Calculated properties

When LaCu2B2C (I4/mmm) is calculated with PET-MAD-S 1.6 (machine-learned potential), the lowest optical phonon frequency at Γ (imaginary shown as negative) is 123.0 cm-1.
When CHfSiSn (P3m1, #156) (same cell size and shape as GeSiCSn) is calculated with MACE-MPA-0 (machine-learned potential), the lowest optical phonon frequency at Γ (imaginary shown as negative) is 68.84 cm-1.
When Al5AsSb4 (I-4) (at 0.5 GPa) is calculated with DFT-r2SCAN, the lowest optical phonon frequency at Γ (imaginary shown as negative) is 87.40 cm-1, the mean phonon thermal conductivity κph at a temperature of 300 K is 40.09 W/m-K, the κL perpendicular to c at 300 K is 40.05 W/m-K, the c-axis κ_lat at 300 K is 40.19 W/m-K and the κl,avg (300 K, no isotope scattering) is 41.04 W/m-K.
When COS (R3m, #160) is calculated with PBEsol+D3, the lowest optical phonon frequency at Γ (imaginary shown as negative) is 136.1 cm-1.
When GaOPZn (Pca2_1, #29) is calculated with DFT-PBEsol, the lowest optical phonon frequency at Γ (imaginary shown as negative) is 79.08 cm-1.
When CGeSi8 (R3m, #160) is calculated with DFT-PBEsol, the lowest optical phonon frequency at Γ (imaginary shown as negative) is 67.57 cm-1.
We ran PET-OMAD-S (machine-learned potential) on CaP4 (P2_1/c, #14) and found that its lowest optical phonon frequency at Γ (imaginary shown as negative) is 77.13 cm-1.
We ran PET-MAD-S 1.6 (machine-learned potential) on Be2Se4TeZn3 (R3m, #160) and found that its lowest optical phonon frequency at Γ (imaginary shown as negative) is 42.03 cm-1, its mean phonon thermal conductivity κph at a temperature of 300 K is 17.01 W/m-K, its κL perpendicular to c at 300 K is 19.34 W/m-K and its κl,avg (300 K, no isotope scattering) is 18.16 W/m-K.
When Cd2MgSe4Zn (Amm2, #38) is calculated with PET-OMat-S (machine-learned potential), the lowest optical phonon frequency at Γ (imaginary shown as negative) is 38.23 cm-1, the mean phonon thermal conductivity κph at a temperature of 300 K is 5.445 W/m-K and the κl,avg (300 K, no isotope scattering) is 5.585 W/m-K.
When B11 AgTi (+1.6% [110] uniaxial strain) is calculated with DFT-HSE06, the lowest optical phonon frequency at Γ (imaginary shown as negative) is 85.71 cm-1.
When NbRe2Zr (P4/mmm, #123) (+3.38% [100]/[001] shear strain) is calculated with DFT-PBEsol, the lowest optical phonon frequency at Γ (imaginary shown as negative) is 126.0 cm-1.
When MgCu5 (P-62m) is calculated with DFT-PBEsol, the lowest optical phonon frequency at Γ (imaginary shown as negative) is 122.8 cm-1, the basal-plane resistivity due to electron-phonon scattering at 300 K is 4.104 μΩ cm, the ρc (phonon-limited, 300 K) is 2.848 μΩ cm, the λe-ph is 0.199 and the electronic mean free path ℓ at 300 K is 23.08 nm.